DFT results

Ni2Co3Si10 (#12) by GGA-PBEsol => average DOS within approximately ±0.4 eV of the Fermi level 0.204 states/eV per atom
Al2PAs (#115) by PBE+D4 => ΘD (elastic) 448.3 K